Calculated properties

1. isolated F⁰–Fe⁰ atom pair, most stable electronic state found within the spin-unrestricted approach: scalar-relativistic r2SCAN N↑ − N↓ at 0.4 Å separation 3, N↑ − N↓ at 0.45 Å separation 3, N↑ − N↓ at 0.5 Å separation 3, N↑ − N↓ at 0.6 Å separation 3, N↑ − N↓ at 0.7 Å separation 3, N↑ − N↓ at 0.8 Å separation 3
2. one Ni atom on free-standing monolayer 1H-MoS2 with O in place of one S of the upper face: HSE06+rVV10 on r2SCAN+rVV10 geometries (remark: the same calculation in r2SCAN+rVV10 missed its lab check) binding strength at the deepest site, measured from the isolated atom (positive if bound) 2.30 eV, E_TS − E_free atom for penetration through the sheet 1.83 eV, energy relative to an adatom on the pristine sheet at its deepest site 0.01 eV, energy difference between the penetration transition state and an adatom on the pristine sheet, positive if the transition state is higher 4.14 eV
3. a-ZrO2, reaction Zr-O + NH3 → Zr-NH2 + H-O of one molecule with one Zr-O bond, for one representative 2.05 Å Zr–O bond, attacked Zr coordinated by 7 O, leaving O by 3 Zr, at 98° and 140° to the breaking bond: transition-state theory on r2SCAN+rVV10 (remark: not checked against measurements; a learned potential made the glass; other bonds change too; may be several orders of magnitude too high; the search is unsure in glasses with a metal; the attacked bond doesn't fully break; includes a lasting rearrangement of the glass; no tunnelling or back reaction) log₁₀ of the pseudo-first-order rate constant per bond in s⁻¹, in equilibrium with gas at 1 bar and 25 °C -36.4
4. ZnO, C-on-Zn substitution, charge state +2, off-center C, free-carrier scattering neglected, defect concentration 1×10²⁰ cm⁻³, directionally averaged: HSE06 (partly with r2SCAN force constants) + T-matrix and Boltzmann transport (remark: the same calculation in r2SCAN missed its lab check on dopants that give free carriers; the defect's scattering is probably a little low; rough, as an atom is too loosely held to be harmonic) reduction in lattice thermal conductivity at room temperature 69 %, additional thermal resistivity at room temperature 41 m K/kW
5. oxygen vacancy in amorphous Ga–Zn–O (Ga:Zn = 2:1), structure 4, 168 atoms per cell: HSE06 (relaxed in HSE06) + transition-state theory with r2SCAN prefactors (remark: a learned potential made the glass; not checked against measurements) common logarithm of the defect's diffusion coefficient in cm² s⁻¹, charge state +2, 100 °C -20.2, common logarithm of the defect's diffusion coefficient in cm² s⁻¹, charge state +2, 200 °C -16.1, common logarithm of the defect's diffusion coefficient in cm² s⁻¹, charge state +2, 300 °C -13.5, common logarithm of the defect's diffusion coefficient in cm² s⁻¹, charge state +2, 400 °C -11.7
6. breaking of the Si-N bond by HF2⁻(aq) in SiN_x modeled as the cluster Si(NH2)2(OH)-NH2, with 3 extra explicit water molecules and 1 M etchant, via an associative route: DLPNO-CCSD(T)/CBS//B3LYP-D4 plus ωB97M-V/SMD solvation (remark: this method missed its lab check) Gibbs free energy of the reactant complex relative to the separated reactants at 25 °C 18.5 kJ/mol, G(TS1) − G(separated reactants) for Si–F formation at 25 °C 40.4 kJ/mol, G(first intermediate, adduct) − G(separated reactants) at 25 °C -21.4 kJ/mol, relative Gibbs energy of the adduct INT2 (25 °C, separated reactants as zero) -33.8 kJ/mol, ΔG_TS2 relative to the free reactants (Si-N breaking, T = 25 °C) -20.3 kJ/mol, free energy of the product complex with respect to the isolated reactants at 25 °C -24.3 kJ/mol
7. N on O's site in amorphous InGaZnO4 (cooled at 270 K/ps), mean over sites: HISS (remark: a learned potential made the glass; not checked against measurements, and a related check on crystals missed; a single hole may be bound too weakly) effective Hubbard correlation energy U of the defect 0.13 eV
8. the gas-phase reaction SiEtF3 → SiF3 + Et: ωB97M-V//PBE0-D3(BJ) bond dissociation enthalpy at 298 K 414.8 kJ/mol, reaction Gibbs free energy at 298 K and 1 bar 359 kJ/mol, reaction Gibbs free energy at 500 K and 1 bar 321 kJ/mol, reaction Gibbs free energy at 700 K and 1 bar 283 kJ/mol
9. CH3NH2(ads) on NiAl(110) with Al/Ni termination: rev-vdW-DF2 (remark: this method missed its lab check) adsorbate binding energy (negative = attractive) -1.08 eV, formation energy relative to CH4(g), NH3(g) and H2(g) -0.04 eV
10. Ir(cyclo-CCHCHCHCH)(CO)2(ads) on Ir(111): optB88-vdW//rev-vdW-DF2 (remark: the same calculation in rev-vdW-DF2 missed its lab check) formation energy relative to Ir(s), CH4(g), H2O(g) and H2(g) 6.86 eV
11. hexagonal ScRh6P4 (P-6), r2SCAN-optimized geometry: HSE06 + Boltzmann transport with a constant mean free path (remark: the same calculation in r2SCAN missed its lab check; so anisotropic that a polycrystal's value can lie far from the mean) 295 K Hall concentration (unsigned, from the mean Hall coefficient) 8.92 ×10²² cm⁻³, Hall mobility at 295 K divided by the mean free path in nm 0.195 cm²/(V s)
12. single Cu adatom on the Ru_0.75Mo_0.25 top layer of Ru(0001): transition-state theory on PBEsol with r2SCAN+rVV10's prefactor (remark: not checked against measurements; the added element's arrangement is assumed) per-path rate constant for hopping in the lowest-barrier direction at 25 °C 2.1e+08 s⁻¹, per-path rate constant for hopping in the lowest-barrier direction at 100 °C 1.3e+09 s⁻¹, per-path rate constant for hopping in the lowest-barrier direction at 250 °C 1.1e+10 s⁻¹, per-path rate constant for hopping in the lowest-barrier direction at 400 °C 3.4e+10 s⁻¹
13. ferroelectric LiTaO3, B-on-O substitution: r2SCAN with HSE06 band edges (remark: a further charge may be stable) most positive stable charge 5 e, lowest charge state that is stable 2 e
14. Ni2Si (Pnma), C trapped at a vacancy of Ni, the lowest of the inequivalent Ni sites, C next to 3 Ni and 3 Si, including the vacancy's formation, C taken from diamond, removed Ni referred to the pure element: DFT (r2SCAN) (remark: not checked against measurements) solution energy E_sol excluding zero-point energy 3.62 eV
15. oxygen vacancy in amorphous Ga–Zn–O (Ga:Zn = 1:2), structure 5, 156 atoms per cell: r2SCAN + transition-state theory (remark: a learned potential made the glass; not checked against measurements) log10 of the defect diffusion coefficient in cm²/s at 100 °C, with the Fermi level at the CBM and trapping at charge 0 -19.8, log10 of the defect diffusion coefficient in cm²/s at 200 °C, with the Fermi level at the CBM and trapping at charge 0 -15.6, log10 of the defect diffusion coefficient in cm²/s at 300 °C, with the Fermi level at the CBM and trapping at charge 0 -12.8, log10 of the defect diffusion coefficient in cm²/s at 400 °C, with the Fermi level at the CBM and trapping at charge 0 -10.9
16. Ni(CO)4 adsorbed on the Si-precovered (5.2 nm⁻²), Ni/Si-terminated (111) surface of NiSi, lateral cell area: 1.16 nm²: optB88-vdW//rev-vdW-DF2 (remark: the same calculation in rev-vdW-DF2 missed its lab check on clean surfaces; the surface itself rearranges; an adsorbed state may be short-lived) adsorbate binding energy (negative = attractive) -0.43 eV, change in E_ads with respect to the pristine surface (positive = less strongly bound) 0.65 eV
17. gallium zinc oxide (amorphous, 5 Ga per 1 Zn), O atom (bonded to 3 Ga; 3.69 Å from the defect) at an O vacancy (charge +2; the missing O was bonded to 2 Ga and 2 Zn; nearest metals Ga at 2.2 Å, Ga at 2.4 Å, Zn at 2.5 Å, Zn at 2.7 Å and Ga at 3.0 Å): LAK on r2SCAN geometries (remark: such values missed their lab check; a learned potential made the glass; includes a lasting rearrangement of the glass) ¹⁷O C_Q -4.16 MHz
18. the reaction TaH3(Cp)* → TaH2(Cp)* + H* on N-terminated ε-TaN(10-11): RPBE//rev-vdW-DF2 (remark: this method puts whole depositions too far uphill) reaction energy at infinite separation of the adsorbed species -0.54 eV
19. MnP-type PdSi (Pnma), (100) top surface, current in that plane and perpendicular to [010], single crystal with fully diffuse surfaces: r2SCAN + a Boltzmann size-effect model (remark: not checked against measurements; its bulk resistivity comes from a calculation that missed its lab check) resistivity at 295 K for a film thickness of 5 nm 26.3 μΩ cm, resistivity at 295 K for a film thickness of 10 nm 21.8 μΩ cm, resistivity at 295 K for a film thickness of 20 nm 19.3 μΩ cm
20. the reaction CH2N* → HCN* + H* on Al-terminated Al3Ta(110): optB88-vdW//rev-vdW-DF2 (remark: not checked against measurements) reaction energy at infinite separation of the adsorbed species 0.98 eV
21. interstitial F in a stack of orthorhombic Hf0.5Zr0.5O2 between TiN(111) electrodes with 5.6 more O per nm², 2.4 Å from the electrode's outer plane at interface 1, 6.3×10¹³ per cm²: hybrid DFT (HSE06) (remark: one site in one model; run without spin; only its sign was checked against measurements) shift in electron barrier height (positive if the EWF increases) 0.19 eV
22. a regular Al-O bond near the interface of Al2O3 on Al0.25Ga0.75N(0001), 1.6 Å into the amorphous Al2O3 from interface 1, the Ga face, (0001), of Al0.25Ga0.75N against Al2O3, total charge 0, reaction: among the atoms of Al-O + H2O, a step that breaks Ga-O, O-Al, O-Al, Al-O and O-H and forms Ga-O, Al-O, O-H, O-Al, Al-O, Al-O and Al-O: HISS (remark: one path at one site in one model; a more direct path may be much lower; not checked against measurements) transition-state energy relative to the isolated neutral site and gas-phase H2O 2.08 eV
23. interstitial H near the interface of Al2O3 on As-terminated In0.5Ga0.5As(001), 9.2 Å into the In0.5Ga0.5As from interface 1, the upper As-terminated (001) face of In0.5Ga0.5As against Al2O3, bonded to 1 As + 1 In at charge +1, bonded to 1 Ga at charge -1: HISS (remark: one site in one model; one charge is only metastable; its depth differs with its charge; the same calculation in HSE06 missed its lab check) (+1/-1) charge transition level above the VBM of In0.5Ga0.5As 0.95 eV
24. (2×1)-reconstructed Si(100) carrying one Cl on every dimer atom, etch step (*Si)2(*SiCl)SiCl → the surface without it + SiCl2(g) (SiCl2 leaving, with its neighbour's Cl), A = 1.18 nm² per surface cell: rev-vdW-DF2//r2SCAN+rVV10 (remark: r2SCAN+rVV10 missed its lab check on desorption; for the first to leave a perfect terrace; other bonds change too) reaction energy to the separated products 4.85 eV, E_des of the gaseous product 0.56 eV